Crystal & Symmetry & Case & lab value & Theory & Calculated lowest direct bandgap [eV] \\
\hline
rock-salt BaTe & Fm-3m & +1% biaxial strain in the (110) plane & - & PBE+D3(BJ) & 1.920 \\
tetragonal ordered In$_{0.25}$Ga$_{0.75}$As & P-4m2 & - & In0.25Ga0.75As (alloy, F-43m): band gap = 1.18 eV (film, strained on GaAs, optical measurement) & HSE06 hybrid DFT & 0.775 \\